First-principles data

r2SCAN+rVV10 run on K2LaCl5 (Pnma) finished: shear modulus μ = 13.1 GPa, tensile modulus = 33.0 GPa, Poisson's ratio ν = 0.26, calculated density = 2.99 g/cm3, bulk modulus = 22.1 GPa, A^U = 0.41 [experimental value: density 2.89 g/cm³ (Y2HfS5 type)]